{"formula": "FeAl3Si2", "sg": "Pbcn, #60", "case": "Os_Fe center, 1-in-4 replacement", "xc": "r²SCAN", "substitution energy [eV]": -0.91}
{"formula": "Ti5Sn3", "sg": "P63/mcm", "case": "Bi substituting for Ti (8-fold site), 1 in 20", "xc": "HSE12s", "density of states within about 0.4 eV of the Fermi level [states/eV per atom]": 0.577}